DFT results

formula & symmetry & case & method & remark & result \\
\hline
Y6NiPdAg4 & C2/m & - & TM & - & electronic DOS in a window of about ±0.4 eV centered on the Fermi energy 0.734 states/eV per atom \\
ZrNbN2 & P4/mmm & - & TM & - & electronic DOS in a window of about ±0.4 eV centered on the Fermi energy 0.447 states/eV per atom \\
AgSn2Sb3 & Cc & - & optB88-vdW & - & electronic DOS in a window of about ±0.4 eV centered on the Fermi energy 0.173 states/eV per atom \\
HfMoGe & Pnma & +1.5% uniaxial strain along [010], other dimensions held & GGA-PBEsol & - & electronic DOS in a window of about ±0.4 eV centered on the Fermi energy 0.467 states/eV per atom; strain energy 2.850 meV atom⁻¹; uniaxial stress (tension positive) 3.576 GPa \\
Ta2NiAl3 & P63/mmc & - & HSEsol+SOC & - & electronic DOS in a window of about ±0.4 eV centered on the Fermi energy 0.303 states/eV per atom \\
Sc2InS & C2/m & - & HSE06 & - & electronic DOS in a window of about ±0.4 eV centered on the Fermi energy 0.380 states/eV per atom \\
CaBe & Pmma & - & GGA-PBEsol & - & electronic DOS in a window of about ±0.4 eV centered on the Fermi energy 0.763 states/eV per atom; highest Γ-point phonon frequency of the simulation cell 611.5 cm-1 \\
MgWSe4 & P2/c & - & LAK & - & electronic DOS in a window of about ±0.4 eV centered on the Fermi energy 0.179 states/eV per atom \\
Hf3Au & Pm-3n & - & HSE06 & - & electronic DOS in a window of about ±0.4 eV centered on the Fermi energy 0.700 states/eV per atom; highest Γ-point phonon frequency of the simulation cell 210.4 cm-1 \\
C16 Zr2Ni & I4/mcm & - & HISS & - & electronic DOS in a window of about ±0.4 eV centered on the Fermi energy 0.663 states/eV per atom \\
Zr2O & Pnnm & - & LDA & - & electronic DOS in a window of about ±0.4 eV centered on the Fermi energy 0.524 states/eV per atom \\
GeSb3 & R-3m & - & r²SCAN & doubtful & electronic DOS in a window of about ±0.4 eV centered on the Fermi energy 0.328 states/eV per atom; alloy formation energy referenced to the R-3m phases of antimony and germanium 14.86 meV atom⁻¹ \\
NiCuSn2 & P-3m1 & - & rVV10 & - & electronic DOS in a window of about ±0.4 eV centered on the Fermi energy 0.436 states/eV per atom \\
WSi5C6 & P3m1 & - & LDA & - & electronic DOS in a window of about ±0.4 eV centered on the Fermi energy 0.177 states/eV per atom \\
HfZrTiTe5S & P1 & - & HSEsol+SOC & - & electronic DOS in a window of about ±0.4 eV centered on the Fermi energy 0.247 states/eV per atom \\
Zr8Ni3Ge & P422 & - & GGA-PBEsol & - & electronic DOS in a window of about ±0.4 eV centered on the Fermi energy 1.200 states/eV per atom; Voigt–Reuss–Hill shear modulus 19.29 GPa; polycrystalline Young's modulus (Hill) 55.09 GPa; C11 177.1 GPa; C12 113.1 GPa; C13 106.4 GPa \\
Ta3AlC2 MAX phase & - & at 8 GPa & GGA-PBEsol & - & electronic DOS in a window of about ±0.4 eV centered on the Fermi energy 0.176 states/eV per atom \\
AgAuSn4Bi6 & P1 & - & LDA & - & electronic DOS in a window of about ±0.4 eV centered on the Fermi energy 0.261 states/eV per atom \\
Mg2Sc2Co & I4/mmm & - & LDA & - & electronic DOS in a window of about ±0.4 eV centered on the Fermi energy 0.639 states/eV per atom; spin polarization near the Fermi level -2.89 %; maximum atom-resolved spin moment 0.789 μ_B \\
Ga2Al4N5P & P3m1 & +0.75% biaxial strain in the (11-20) plane & GGA-PBEsol & - & electronic DOS in a window of about ±0.4 eV centered on the Fermi energy 0.077 states/eV per atom; strain energy 1.428 meV atom⁻¹; direction-averaged in-plane stress σip (positive for tension) 2.384 GPa \\
ordered ScAl0.75Ga0.25 & Cm & - & GGA-PBEsol & - & electronic DOS in a window of about ±0.4 eV centered on the Fermi energy 0.957 states/eV per atom; highest Γ-point phonon frequency of the simulation cell 350.7 cm-1 \\
Ge4SSe7 & P3m1 & - & LDA & - & electronic DOS in a window of about ±0.4 eV centered on the Fermi energy 0.437 states/eV per atom \\
anti-rutile Ti2N & - & - & HSE06 & - & electronic DOS in a window of about ±0.4 eV centered on the Fermi energy 0.343 states/eV per atom; highest Γ-point phonon frequency of the simulation cell 660.0 cm-1 \\
CuNiAgIn2 & Cm & - & GGA-PBEsol & - & electronic DOS in a window of about ±0.4 eV centered on the Fermi energy 0.432 states/eV per atom \\